Computed values

## ordered W<sub>0.5</sub>Mo<sub>0.5</sub>Te<sub>2</sub> in Pmma
optB88-vdW results
remark: doubtful
reciprocal of the direction-averaged inverse hole effective mass: 1.483 m₀

## Pb<sub>4</sub>Zr<sub>2</sub>HfTiO<sub>12</sub> in Amm2
DFT (PBEsol) results
remark: doubtful
reciprocal of the direction-averaged inverse hole effective mass: 0.537 m₀

## NaLiBa<sub>2</sub>Pd<sub>2</sub>H<sub>6</sub> in P-3m1
WC results
reciprocal of the direction-averaged inverse hole effective mass: 0.530 m₀
NaBaPdH<sub>3</sub>–LiBaPdH<sub>3</sub> mixing energy (P63/mmc endmembers as reference): -0.275 meV atom⁻¹

## 1T-SnSe2 in P-3m1, sheet, 4 layers
PBE+D3(BJ) results
reciprocal of the direction-averaged inverse hole effective mass: 1.118 m₀

## Mg5Zn3S6SeTe in Cm
DFT (PBEsol) results
reciprocal of the direction-averaged inverse hole effective mass: 0.474 m₀
Zn<sub>8</sub>S<sub>6</sub>SeTe–Mg<sub>8</sub>S<sub>6</sub>SeTe mixing energy (Cm endmembers as reference): 8.968 meV atom⁻¹

## Hf<sub>2</sub>ZrS<sub>6</sub> in C2/m
DFT (PBE) results
reciprocal of the direction-averaged inverse hole effective mass: 0.661 m₀

## PdAsP in Cc
DFT-LDA results
remark: doubtful
reciprocal of the direction-averaged inverse hole effective mass: 0.684 m₀

## K<sub>4</sub>Na<sub>4</sub>Si<sub>3</sub>GeAs<sub>8</sub> in C2
DFT (PBE) results
remark: doubtful
reciprocal of the direction-averaged inverse hole effective mass: 1.154 m₀

## Al<sub>2</sub>InNP<sub>2</sub> in Pm
r2SCAN meta-GGA results
remark: doubtful
reciprocal of the direction-averaged inverse hole effective mass: 0.482 m₀

## ZnSiCS in R3m
PBEsol+D3(BJ) results
reciprocal of the direction-averaged inverse hole effective mass: 0.478 m₀

## ZnCdGeSiO<sub>6</sub> in Pc
mBJ results
reciprocal of the direction-averaged inverse hole effective mass: 1.957 m₀

## YSc2AlN4 in P2/m
DFT (PBE) results
reciprocal of the direction-averaged inverse hole effective mass: 0.334 m₀
Voigt–Reuss–Hill shear modulus: 125.8 GPa
Young's modulus (Voigt–Reuss–Hill average): 308.1 GPa
ω<sub>max</sub>(Γ) of the simulation cell: 671.3 cm-1
Poisson's ratio (Hill): 0.225
longitudinal wave velocity of the polycrystalline aggregate: 8.746 km/s

## Cd<sub>2</sub>Al<sub>3</sub>CrS<sub>8</sub> in R-3m
WC results
reciprocal of the direction-averaged inverse hole effective mass: 1.207 m₀
maximum local spin moment: 2.856 μ_B

## Ge<sub>3</sub>C<sub>5</sub> in P-43m
DFT (PBE) results
reciprocal of the direction-averaged inverse hole effective mass: 0.513 m₀
Voigt–Reuss–Hill shear modulus: 176.4 GPa
Young's modulus (Voigt–Reuss–Hill average): 411.5 GPa
ω<sub>max</sub>(Γ) of the simulation cell: 814.2 cm-1
enthalpy of mixing ΔH<sub>mix</sub> with respect to pure Fd-3m carbon and Fd-3m germanium: 681.2 meV atom⁻¹
Poisson's ratio (Hill): 0.167

## PbSi<sub>5</sub>C<sub>6</sub> in Cm
rSCAN results
reciprocal of the direction-averaged inverse hole effective mass: 0.688 m₀

## Ga<sub>2</sub>Al<sub>3</sub>As<sub>2</sub>SbP<sub>2</sub> in Cm
DFT (PBE) results
reciprocal of the direction-averaged inverse hole effective mass: 0.335 m₀
ω<sub>max</sub>(Γ) of the simulation cell: 413.2 cm-1
Ga<sub>2</sub>Al<sub>3</sub>As<sub>2</sub>Sb<sub>3</sub>–Ga<sub>2</sub>Al<sub>3</sub>As<sub>2</sub>P<sub>3</sub> mixing energy (Cm endmembers as reference): 22.26 meV atom⁻¹

## CaCdSi2O6 in C2/c
DFT-LDA results
reciprocal of the direction-averaged inverse hole effective mass: 2.276 m₀

## ZnSiN<sub>2</sub> in R-3m
revPBE+D3(BJ) results
reciprocal of the direction-averaged inverse hole effective mass: 0.674 m₀

## Sn<sub>4</sub>Ge<sub>4</sub>Te<sub>9</sub>S<sub>3</sub> in P1
GLLB-SC results
reciprocal of the direction-averaged inverse hole effective mass: 0.735 m₀

## K<sub>2</sub>Ag<sub>2</sub>TiTe<sub>4</sub> in P4<sub>2</sub>/mcm
r2SCAN meta-GGA results
remark: doubtful
reciprocal of the direction-averaged inverse hole effective mass: 0.439 m₀

## CsRb3Na2O6 in Pmm2
DFT (PBEsol) results
reciprocal of the direction-averaged inverse hole effective mass: 4.599 m₀

## As4Se3S3, sheet
DFT (PBEsol) results
reciprocal of the direction-averaged inverse hole effective mass: 0.506 m₀
enthalpy of mixing from the two-dimensional end members As<sub>2</sub>Se<sub>3</sub> and As<sub>2</sub>S<sub>3</sub> of the same structure type: 2.171 meV atom⁻¹

## ordered Ga<sub>0.8</sub>Al<sub>0.2</sub>P in I-4m2
DFT (PBEsol) results
reciprocal of the direction-averaged inverse hole effective mass: 0.235 m₀
Voigt–Reuss–Hill shear modulus: 51.46 GPa
Young's modulus (Voigt–Reuss–Hill average): 128.6 GPa
single-crystal elastic constant C11: 163.0 GPa
single-crystal elastic constant C12: 31.39 GPa

## BiSbSeTe<sub>2</sub> in R3m
GLLB-SC results
remark: doubtful: the gap is so narrow that the bands may be inverted
reciprocal of the direction-averaged inverse hole effective mass: 0.096 m₀

## GaS in P6<sub>3</sub>mc
PBE+D3(BJ) results
reciprocal of the direction-averaged inverse hole effective mass: 0.404 m₀

## InGaSc2O6 in Cm
DFT-LDA results
reciprocal of the direction-averaged inverse hole effective mass: 2.057 m₀

## ordered In<sub>0.5</sub>Ga<sub>0.5</sub>S in R3m, free-standing 2D crystal, thickness 1 layer
rev-vdW-DF2 results
reciprocal of the direction-averaged inverse hole effective mass: 3.349 m₀

## ScGaYAlN<sub>4</sub> in Pm
r2SCAN meta-GGA results
remark: doubtful
reciprocal of the direction-averaged inverse hole effective mass: 1.304 m₀

## In<sub>4</sub>Al<sub>2</sub>P<sub>3</sub>As<sub>3</sub> in Cm
DFT (PBE) results
reciprocal of the direction-averaged inverse hole effective mass: 0.115 m₀

## Hf<sub>2</sub>SnS<sub>6</sub> in C2/m, free-standing 2D crystal, 2-layer
DFT-LDA results
reciprocal of the direction-averaged inverse hole effective mass: 0.343 m₀

## MoSeTe in P-3m1
PBE+D3(BJ) results
reciprocal of the direction-averaged inverse hole effective mass: 1.094 m₀

## scandium aluminum selenide ScAlSe3 in P3m1, no. 156
r²SCAN+D3(BJ) results
reciprocal of the direction-averaged inverse hole effective mass: 0.503 m₀